Calculated properties

amorphous SiO2 with 2.1 OSiMe3 and 2.1 OH per nm², C atom (in C2H4O2; bonded to 2 O and C, and to C of the surface) of reacted acetic acid (turned into C3H7O2 (with CH3 from the slab, on Si)), adsorbed at a surface density of 0.69 × 10¹⁴ per cm² by PBEsol ΔSCF on r2SCAN+rVV10 geometries (remark: its lab check passed, but had no case like this; one small patch, and a learned potential made the glass; the surface is metastable, as it has a lower form; other products may be lower) -> C 1s binding energy (referenced to the vacuum level of the adsorbate-free surface, calibrated to one measured line) 292.69 eV
bare Ru(0001), C atom (in C8H10O2Ru; bonded to 3 C and Ru; one of 2 alike) of the adsorbed product of the step Ru(dmbd)(CO)3 → Ru(dmbd)(CO)2* + CO* (dmbd = 2,3-dimethylbutadiene), coverage 0.99 per nm² by r2SCAN ΔSCF on r2SCAN+rVV10 geometries (remark: its lab check passed, but had no case like this; the product may have lower forms; a charge-transfer final state, so the main line may lie higher) -> C 1s core-electron binding energy (CEBE) from EF on a scale anchored to one measured line 284.59 eV